DFT results

Calculations on MnP-type palladium monosilicide (Pnma) with r2SCAN meta-GGA yield a lightness (L*) of 75, a color coordinate a* of 0.00, a CIE 1976 b* coordinate of -2 and a chroma C* of 2.